Computed values

When Be2FrBO3F2 in No. 155 ((0001) plane strained biaxially by +2%) is calculated with r2SCAN (remark: without LO-TO splitting), the top zone-centre optical mode is 1246 cm-1. When ordered PbSi0.5Ge1.5 in No. 156 is calculated with MS-PBEl, the average DOS within approximately ±0.4 eV of the Fermi level is 0.136 states/eV per atom. We ran HSE06 on Ga4Au5AgCa2 in No. 71 and found that its computed energy gap is 0.00 eV. We ran PBEsol on CdLa3 in No. 221 and found that its ħω_p (directional average) is 4.592 eV and its orientationally averaged ρλ figure of merit is 11.15 10⁻¹⁶ Ω m². When Cu3Au-type Ni3Mn (-1% axial strain in the [110] direction) is calculated with r2SCAN, the calculated density is 8.631 g/cm^3, the mean distance to the closest neighbouring atom is 2.484 Å, the shortest Mn–neighbor distance in the first coordination shell is 2.484 Å, the longest Mn bond length in the first coordination shell is 2.510 Å and the average Poisson strain is 0.260 %. We ran r²SCAN-L on ζ′-SnAu5 and found that its average DOS within approximately ±0.4 eV of the Fermi level is 0.293 states/eV per atom. We ran PBEsol on AlGa3Sb2Bi2 in Fmm2 and found that its mean atomic volume is 30.2 Å^3/atom. We ran AM05 on bismuth oxysulfide (Bi2O2S) in No. 164 ((0001) plane strained biaxially by -2%) and found that its mean atomic volume is 17.9 Å^3/atom. When MnTaGaC in P-3m1 is calculated with rev-vdW-DF2 (remark: doubtful: it includes the strain energy of another functional's geometry), the heat of formation is -0.34 eV per atom. When VTi3C2 in No. 166 is calculated with MACE-MPA-0 (machine-learned potential), the K_0 is 143 GPa. We ran AM05+SOC on Mg2CaH6 in No. 123 and found that its computed energy gap is 2.24 eV. When IrSc2 in No. 139 is calculated with PBEsol, the K_0 is 89 GPa. When Hf2H4SeS3 in No. 8 is calculated with HSE06+D3(BJ), the mean atomic volume is 18.7 Å^3/atom. When NbAl2KO6 in No. 12 is calculated with DD-RSH-CAM, the computed smallest direct gap is 6.657 eV. We ran PBEsol on Ir3Mn in No. 123 ((110) plane strained biaxially by +1.5%) (remark: not the ground state) and found that its lattice constant a is 3.786 Å, its unit-cell parameter c is 3.833 Å, its calculated density is 19.09 g/cm^3, its mean distance to the closest neighbouring atom is 2.648 Å, its shortest Mn–neighbor distance in the first coordination shell is 2.648 Å and its longest Mn bond length in the first coordination shell is 2.706 Å. We ran mBEEF on HfAgSi in P-6m2 and found that its average DOS within approximately ±0.2 eV of the Fermi level is 0.469 states/eV per atom and its mean magnitude of the group velocity on the Fermi surface is 3.155 10⁵ m/s.